Simulation summary

LaRhAsF (P4/nmm), (101) surface, 3.6 Å film by PBEsol+DMFT -> largest screened d-shell local moment in the paramagnetic phase 0.000 Bohr magnetons, largest instantaneous d-electron local moment 1.182 Bohr magnetons
(10-10) Fe2Si surface (P-62m, hexagonal), 11.1 Å film by PBEsol+DMFT -> largest screened d-shell local moment in the paramagnetic phase 2.180 Bohr magnetons, largest instantaneous d-electron local moment 2.509 Bohr magnetons
TaMn2B4 (Immm) by PBEsol+DMFT -> largest screened d-shell local moment in the paramagnetic phase 1.488 Bohr magnetons, largest instantaneous d-electron local moment 2.334 Bohr magnetons
CuBC4N4 (P-43m, cubic), substitutional molybdenum impurity at the copper site, 1 in 4 by PBEsol+DMFT -> largest screened d-shell local moment in the paramagnetic phase 0.547 Bohr magnetons, largest instantaneous d-electron local moment 1.502 Bohr magnetons